Calculated properties

Task: estimate the PET-MAD-S 1.6 (machine-learned potential) result for L10 TiGa in #123 (+2.4% biaxial strain parallel to (001)).
Answer: strain-induced change in total energy 10.01 meV per atom and mean in-plane stress (negative in compression) 4.189 GPa

Task: estimate the PET-OMAD-S (machine-learned potential) result for ordered Hg₀.₅Zn₀.₅SnO₃ in #146 (+2.4% (0001) biaxial strain, out-of-plane dimension fixed).
Answer: strain-induced change in total energy 16.53 meV per atom and mean in-plane stress (negative in compression) 8.406 GPa

Task: estimate the GGA-PBEsol result for InAlGa3Sb5 in Pm (+1% uniaxial strain along [001]).
Answer: strain-induced change in total energy 0.725 meV per atom and axial stress under uniaxial loading (tensile positive) 0.828 GPa

Q: What does MACE-MPA-0 (machine-learned potential) give for Ba₂TiSnO₆ in #25 (+1.2% biaxial strain parallel to (100))?
A: The strain-induced change in total energy is 2.775 meV per atom and the mean in-plane stress (negative in compression) is 2.562 GPa.

Task: estimate the PET-OMAD-S (machine-learned potential) result for half-Heusler TiCoSb (-3% (111) biaxial strain, out-of-plane dimension fixed).
Answer: strain-induced change in total energy 31.70 meV per atom and mean in-plane stress (negative in compression) -11.11 GPa

Task: estimate the MACE-MPA-0 (machine-learned potential) result for ordered ZnS₀.₅Te₀.₅ in #160 (uniaxial strain ε = +0.75% along [0001]).
Answer: strain-induced change in total energy 0.384 meV per atom and axial stress under uniaxial loading (tensile positive) 0.666 GPa

Task: estimate the r²SCAN result for Hg₂GeSe₄ in #82 (+0.5% biaxial strain parallel to (100)).
Answer: strain-induced change in total energy 0.127 meV per atom and mean in-plane stress (negative in compression) 0.193 GPa

Q: What does MACE-MPA-0 (machine-learned potential) give for 2H-CuInO2 in P63/mmc (-3.6% biaxial strain in the (0001) plane)?
A: The strain-induced change in total energy is 20.52 meV per atom and the mean in-plane stress (negative in compression) is -6.830 GPa.